| compound | symmetry | case | method | remark | result |
|---|---|---|---|---|---|
| Mg2CdSc6In3 | C2/m | +2.4% biaxial strain in the (100) plane | DFT (r2SCAN) | doubtful: two programs disagree under PBEsol | shortest Cd nearest-neighbour distance 3.096 angstrom |
| monoclinic H2CdO2 | - | - | DFT (r2SCAN) | - | shortest Cd nearest-neighbour distance 2.252 angstrom; d_max from Cd to its first coordination shell 2.442 angstrom |